First-principles data

[revPBE] GeSiO4 (space group Cmmm): theoretical Eg = 2.46 eV